DFT results

Within SevenNet-l3i5+D3(BJ) (machine-learned potential), tetragonal CdHgSe2 (space group P-4m2) (-0.5% biaxial strain in the (001) plane) is found to have a frequency of the lowest Γ-point optical mode (negative values denote imaginary frequencies) of 22.64 cm^-1.
Th2BiO2I (space group P4mm) was studied in MACE-MPA-0 (machine-learned potential), where its frequency of the lowest Γ-point optical mode (negative values denote imaginary frequencies) equals 74.76 cm^-1.
monoclinic In3GaTeSe3 (space group Pm) was studied in PBE+D3(BJ), where its frequency of the lowest Γ-point optical mode (negative values denote imaginary frequencies) equals 38.18 cm^-1.
tetragonal CaLa2S4 (space group I-42d) (+2% biaxial strain in the (001) plane) was studied in PBEsol, where its frequency of the lowest Γ-point optical mode (negative values denote imaginary frequencies) equals 80.03 cm^-1, its average electronic part of the relative permittivity equals 7.721, its directionally averaged long-wavelength refractive index equals 2.779 and its optical birefringence (extraordinary minus ordinary) equals 0.045. As measured, unstrained CaLa2S4 (I-43d) has a refractive index of 2.6 (single crystal, long-wavelength electronic limit n_inf, extrapolated).
Within GFN1-xTB (tight binding), 2H-WS2 (space group P63/mmc) (-2.25% uniaxial strain along [11-20], other dimensions held) (remark: doubtful: it relaxed to a cell whose proportions differ from the given one's by over 8%) is found to have a frequency of the lowest Γ-point optical mode (negative values denote imaginary frequencies) of 23.40 cm^-1.
Within SevenNet-0 (machine-learned potential), rhombohedral B2NP (space group R3m) (+1% biaxial strain in the (0001) plane) is found to have a frequency of the lowest Γ-point optical mode (negative values denote imaginary frequencies) of 264.8 cm^-1.
tetragonal MgAlCH (space group P4/mmm) (+1.5% uniaxial strain along [110], other dimensions held) was studied in RPBE, where its frequency of the lowest Γ-point optical mode (negative values denote imaginary frequencies) equals 184.3 cm^-1.
A 2D form of SnPtSe4 (-2% biaxial strain in its plane) was studied in PET-MAD-S 1.6 (machine-learned potential), where its frequency of the lowest Γ-point optical mode (negative values denote imaginary frequencies) equals 78.50 cm^-1.
Hf2ZrS6 (space group R-3) (-1% biaxial strain in the (0001) plane) was studied in PBE+D3(BJ), where its frequency of the lowest Γ-point optical mode (negative values denote imaginary frequencies) equals 57.59 cm^-1.
Within vdW-DF2, trigonal MnBr2 (space group P-3m1) (on the lattice of CoBr2) is found to have a frequency of the lowest Γ-point optical mode (negative values denote imaginary frequencies) of 88.06 cm^-1.
hexagonal LaIr3Pb2 (space group P6/mmm) was studied in PBEsol, where its frequency of the lowest Γ-point optical mode (negative values denote imaginary frequencies) equals -68.81 cm^-1.
Within PET-OMat-S (machine-learned potential), a 2D form of SnSe is found to have a frequency of the lowest Γ-point optical mode (negative values denote imaginary frequencies) of 45.20 cm^-1.
Within PBE, orthorhombic ScGaAlN3 (space group Imm2) (+2% biaxial strain in the (001) plane, other dimensions held) is found to have a frequency of the lowest Γ-point optical mode (negative values denote imaginary frequencies) of -106.6 cm^-1, an average electronic part of the relative permittivity of 8.312 and a directionally averaged long-wavelength refractive index of 2.883.
Within rigid-ion Morse (force field), TiO2-II (space group Pbcn) (-1.5% uniaxial strain along [001], other dimensions held) is found to have a frequency of the lowest Γ-point optical mode (negative values denote imaginary frequencies) of 224.9 cm^-1.
Within PBE, fluorite CaF2 is found to have a frequency of the lowest Γ-point optical mode (negative values denote imaginary frequencies) of 233.6 cm^-1, an average electronic part of the relative permittivity of 2.254, a directionally averaged long-wavelength refractive index of 1.501 and an optical birefringence (extraordinary minus ordinary) of 0.000. Experiment gives it an electronic permittivity of 2.05 and a refractive index of 1.4338 (polycrystal, at 589 nm, 297 K, hot-pressed, 99.998% dense, spectrometer). Experiment gives CaF2 (Fm-3m) a size of the birefringence of 0.0025 (evaporated film, from columnar microstructure, optic axis normal to film).
InGaAsSb (space group R3m) (+2.4% biaxial strain in the (0001) plane) was studied in MACE-MPA-0 (machine-learned potential), where its frequency of the lowest Γ-point optical mode (negative values denote imaginary frequencies) equals 46.88 cm^-1.
monoclinic Ta5TiC3Si3 (space group Cm) was studied in PET-OMAD-S (machine-learned potential), where its frequency of the lowest Γ-point optical mode (negative values denote imaginary frequencies) equals 81.80 cm^-1.
Within PBE, orthorhombic SiGe (space group Ama2) (+1.5% shear strain between [001] and [010]) is found to have a frequency of the lowest Γ-point optical mode (negative values denote imaginary frequencies) of 68.10 cm^-1.
Within MACE-MPA-0 (machine-learned potential), cassiterite (SnO2) (-3% uniaxial strain along [001]) is found to have a frequency of the lowest Γ-point optical mode (negative values denote imaginary frequencies) of 108.2 cm^-1.
Ba2Ag2PBi (space group P-6m2) was studied in PBE+D3, where its frequency of the lowest Γ-point optical mode (negative values denote imaginary frequencies) equals 19.86 cm^-1.
Within PBEsol, Si2GeO6 (space group C2) is found to have a frequency of the lowest Γ-point optical mode (negative values denote imaginary frequencies) of 120.4 cm^-1, an average electronic part of the relative permittivity of 2.676 and a directionally averaged long-wavelength refractive index of 1.636.
Within MACE-MPA-0 (machine-learned potential), SiNbN2 (space group P3m1) is found to have a frequency of the lowest Γ-point optical mode (negative values denote imaginary frequencies) of 163.6 cm^-1.
Cu2O (space group Pn-3m) was studied in PBEsol, where its frequency of the lowest Γ-point optical mode (negative values denote imaginary frequencies) equals 65.73 cm^-1.
tetragonal Zn3S2Te (space group I-4m2) (-3% biaxial strain in the (001) plane) was studied in PBE, where its frequency of the lowest Γ-point optical mode (negative values denote imaginary frequencies) equals 57.46 cm^-1.